Computed values

At the r2SCAN+rVV10 with dielectric-dependent hybrid r2SCAN band edges level, tetragonal InGaAs$_{2}$(100) [zincblende (110)] on a cubic InAs(110) substrate (remark: not checked against measurements) shows a valence offset (film less substrate) of 0.03 eV and a conduction offset (film less substrate) of 0.33 eV.
According to r2SCAN meta-GGA, FeZn13 on α-Ga2O3(0001) has an interface energy of 1.01 J/m².
At the r2SCAN+rVV10 level, the orthorhombic Ba$_{2}$ZnSb$_{2}$(010)/monoclinic La$_{2}$SiO$_{5}$(100) interface shows a work of separation of 1.17 J/m², a shortest distance across of 2.73 Å and an interface dipole of 1.19 eV.
According to r2SCAN+rVV10, the orthorhombic TiGe$_{2}$(010)/cubic ThGe(100) interface has a work of separation of 2.02 J/m², a shortest distance across of 2.38 Å and a contact potential of 0.73 eV.